Simulation summary

alpha-aluminum(III) oxide [R-3c], (Y_Al + Hf_Al) complex, charge 0, spin 1/2, about C3 symmetry, nucleus: Al with 6 O at 1.84 to 2.01 Å, 3.53 Å from the atom with the most spin, mean of 3 alike by HSE (remark: the isotropic part lacks core polarization) → isotropic ²⁷Al hyperfine coupling a 3.03 MHz, axial ²⁷Al hyperfine coupling b (A∥ = a + 2b) 0.50 MHz
wurtzite aluminium nitride, substitutional vanadium on the Al site, charge +1, spin 1/2, about Cs symmetry, nucleus: Al with 4 N at 1.88 to 1.93 Å, 3.13 Å from the atom with the most spin, mean of 2 alike by DD-PBE0 on HSE06 geometries (remark: sensitive to the k-mesh; the isotropic part lacks core polarization) → isotropic ²⁷Al hyperfine coupling a 9.85 MHz, axial ²⁷Al hyperfine coupling b (A∥ = a + 2b) 1.18 MHz